Simulation summary

Q: What does PET-MAD-S 1.6 (machine-learned potential) give for K3In2I5 in C2/m?
A: The formation energy from the elements is -1.34 eV atom⁻¹.

Task: estimate the PBEsol result for PbGe2Si2 in R3m.
Answer: electronic density of states near the Fermi level (within about 0.2 eV) 0.091 states/eV per atom

Q: What does OFR2 give for MgY2Ag in Fm-3m?
A: The electronic density of states near the Fermi level (within about 0.2 eV) is 1.054 states/eV per atom and the mean carrier speed at the Fermi energy is 2.929 10⁵ m/s.

Q: What does vdW-DF2 give for ordered Zn0.25Hg0.75S0.5Te0.5 in R3m?
A: The formation energy from the elements is -0.12 eV atom⁻¹.

Task: estimate the r²SCAN result for Cs2AuCdI in P4/nmm.
Answer: lowest optical-branch frequency at the BZ center (negative for an imaginary mode) 10.06 cm^-1

Task: estimate the PBEsol result for Rb2HfFBr5 in I4mm (remark: doubtful).
Answer: hole conductivity effective mass (directional harmonic mean) 0.922 m0

Q: What does LDA give for ScMnPt2 in I4/mmm?
A: The total magnetic moment per atom is 1.05 μ_B/atom.

Task: estimate the HSE06 result for Co2HfSi2 in I4/mmm (-1% biaxial strain in the (110) plane) (remark: without LO-TO splitting).
Answer: highest optical phonon frequency at Γ 553 cm^-1